Simulation summary

orthorhombic ordered SnS$_{0.8}$Se$_{0.2}$ in No. 71
functional: DFT-PBE
lattice parameter a: 4.164 Å
cell parameter along the b axis: 5.898 Å
length of lattice vector c: 20.82 Å
density ρ: 5.201 g/cc
mean NN distance: 2.923 Å

tetragonal Zr$_{2}$GeSiO$_{8}$ in No. 82, -1.2% [001] uniaxial strain
functional: DFT-PBEsol
lattice parameter a: 4.820 Å
length of lattice vector c: 10.38 Å
density ρ: 5.665 g/cc
mean NN distance: 1.790 Å
shortest Ge–neighbor distance in the first coordination shell: 1.771 Å
maximum distance from Ge to its first-shell neighbors: 1.771 Å

tetragonal HfNi$_{2}$Si$_{2}$ in No. 139, (001) plane strained biaxially by +2.4%
functional: DFT-PBE
lattice parameter a: 3.843 Å
length of lattice vector c: 9.446 Å
density ρ: 8.381 g/cc
mean NN distance: 2.406 Å
shortest Si–neighbor distance in the first coordination shell: 2.270 Å
maximum distance from Si to its first-shell neighbors: 2.306 Å

orthorhombic V$_{2}$HfTa$_{2}$C$_{5}$ in No. 71, (010) plane strained biaxially by +0.8%
functional: DFT-r2SCAN
lattice parameter a: 3.130 Å
cell parameter along the b axis: 4.395 Å
length of lattice vector c: 15.57 Å
density ρ: 10.89 g/cc
mean NN distance: 2.157 Å
shortest Ta–neighbor distance in the first coordination shell: 2.178 Å

trigonal Ga$_{5}$AlP$_{6}$ in No. 156, +1% [1$\bar{1}$00] uniaxial strain
functional: DFT-PBE
lattice parameter a: 3.908 Å
length of lattice vector c: 19.16 Å
density ρ: 3.705 g/cc
mean NN distance: 2.384 Å
shortest P–neighbor distance in the first coordination shell: 2.381 Å
maximum distance from P to its first-shell neighbors: 2.395 Å

monoclinic MoSSe in No. 8, (100) plane strained biaxially by +0.5%
functional: PBE+D3(BJ)
lattice parameter a: 25.45 Å
cell parameter along the b axis: 3.228 Å
length of lattice vector c: 5.586 Å
density ρ: 6.139 g/cc
mean NN distance: 2.444 Å
shortest S–neighbor distance in the first coordination shell: 2.395 Å

monoclinic TaNbW$_{2}$O$_{8}$ in No. 6
functional: DFT-r2SCAN
lattice parameter a: 4.964 Å
cell parameter along the b axis: 2.768 Å
length of lattice vector c: 9.938 Å
density ρ: 9.358 g/cc
mean NN distance: 1.981 Å
conventional unit cell angle β: 90.07 deg

monoclinic SnSi$_{3}$C$_{2}$Ge$_{2}$ in No. 8
functional: DFT-PBEsol
lattice parameter a: 11.90 Å
cell parameter along the b axis: 3.578 Å
length of lattice vector c: 6.313 Å
density ρ: 4.653 g/cc
mean NN distance: 2.069 Å
conventional unit cell angle β: 98.78 deg

orthorhombic Ca$_{2}$Mg$_{2}$OF$_{6}$ in No. 59, (001) plane strained biaxially by +1%
functional: DFT-PBEsol
lattice parameter a: 7.090 Å
cell parameter along the b axis: 7.515 Å
length of lattice vector c: 5.162 Å
density ρ: 3.125 g/cc
mean NN distance: 2.085 Å
shortest O–neighbor distance in the first coordination shell: 2.007 Å

rhombohedral Li$_{2}$TaNbO$_{6}$ in No. 146, (0001) plane strained biaxially by -2%
functional: DFT-PBE
lattice parameter a: 5.085 Å
length of lattice vector c: 14.13 Å
density ρ: 6.042 g/cc
mean NN distance: 1.924 Å
shortest Ta–neighbor distance in the first coordination shell: 1.906 Å
maximum distance from Ta to its first-shell neighbors: 2.110 Å

orthorhombic Ta$_{2}$O$_{5}$ in No. 65, -1% [010] uniaxial strain
functional: DFT-PBE
lattice parameter a: 3.888 Å
cell parameter along the b axis: 13.01 Å
length of lattice vector c: 3.886 Å
density ρ: 7.466 g/cc
mean NN distance: 1.944 Å
shortest Ta–neighbor distance in the first coordination shell: 1.905 Å
lab value: unstrained Ta2O5 (phase not stated): density = 8.2 g/cm³ (given as specific gravity)

cubic Fe in No. 225
functional: DFT-PBEsol
remark: doubtful
lattice parameter a: 3.404 Å
density ρ: 9.401 g/cc
mean NN distance: 2.407 Å
lab value: a = 3.59 Å (γ, fcc); Fe (bcc, Im-3m): density = 7.874 g/cm³ (293 K)

ZnSiO3 in Ibam, +1% uniaxial strain along [010]
functional: DFT-PBEsol
lattice parameter a: 9.312 Å
cell parameter along the b axis: 11.03 Å
length of lattice vector c: 5.487 Å
density ρ: 3.335 g/cc
mean NN distance: 1.692 Å
shortest O–neighbor distance in the first coordination shell: 1.629 Å
lab value: unstrained ZnSiO3 (ilmenite, R-3): density = 5.253 g/cm³ (X-ray density, powder X-ray diffraction)

tetragonal Fe$_{2}$As in No. 129, (001) plane strained biaxially by -0.75%
functional: DFT-PBE
lattice parameter a: 3.643 Å
length of lattice vector c: 5.819 Å
density ρ: 8.027 g/cc
mean NN distance: 2.401 Å
shortest As–neighbor distance in the first coordination shell: 2.392 Å
maximum distance from As to its first-shell neighbors: 2.593 Å
lab value: unstrained Fe2As (Cu2Sb type, P4/nmm): a = 3.634, c = 5.985 Å

HfNbV2O8 in C2/m, +2.4% biaxial strain in the (100) plane
functional: DFT-PBE
lattice parameter a: 9.099 Å
cell parameter along the b axis: 6.300 Å
length of lattice vector c: 4.807 Å
density ρ: 6.041 g/cc
mean NN distance: 2.009 Å
shortest Nb–neighbor distance in the first coordination shell: 2.004 Å

trigonal ordered GaSe$_{0.75}$S$_{0.25}$ in No. 156
functional: r2SCAN+D3(BJ)
lattice parameter a: 3.710 Å
length of lattice vector c: 31.81 Å
density ρ: 4.799 g/cc
mean NN distance: 2.418 Å